Calculated properties

Calculations on LaMn₂Ge₂N [Cmmm] with r2SCAN yield a formation energy of -0.67 eV/atom.

Calculations on Hf2NbVN2 [Pm] with revTPSS (remark: doubtful: it includes the strain energy of another functional's geometry) yield a formation energy of -1.09 eV/atom.

Calculations on InGa2AlSb4 [R3m] with PBEsol yield a formation energy of -0.09 eV/atom.

With HSE06+D3(BJ), we obtain for In4TeSe2S [Cm] a formation energy of -0.55 eV/atom.

With LDA, we obtain for HgSnS [Pmn21] (remark: doubtful: it relaxed to a cell whose proportions differ from the given one's by over 8%) a formation energy of -0.29 eV/atom.

With PBEsol, we obtain for Cd₇Se₅Te₂ [R-3m] a formation energy of -0.41 eV/atom.

With vdW-DF-cx, we obtain for Ti₃MoSi₂ [P-3m1] a formation energy of -0.61 eV/atom.

With r²SCAN+SOC, we obtain for Fr₂LuAgBr₆ [Fm-3m] a formation energy of -1.89 eV/atom.